Simulation summary

PET-OMat-S (machine-learned potential) run on Y2Co2Zn [Immm] finished: E_f = -0.29 eV/atom
PET-OMat-S (machine-learned potential) run on Zr3TiNi8 [Immm] finished: E_f = -0.38 eV/atom
DFT (PBEsol) run on Ta10Nb2Ru3 [Cm] finished: E_f = -0.21 eV/atom
DFT (PBEsol) run on CdZn2S2Te [Imm2] finished: E_f = -0.60 eV/atom
DFT (PBEsol) run on CsTiTe2 [C2/c] finished: E_f = -0.84 eV/atom
DFT (PBEsol) run on Hf3ZrSe4H8 [R3m] finished: E_f = -0.86 eV/atom
DFT (PBEsol) run on Cs4HgP2 [R-3m] finished: E_f = -0.39 eV/atom
r2SCAN+D3(BJ) run on BaIrO3 [P63mc] finished: E_f = -1.84 eV/atom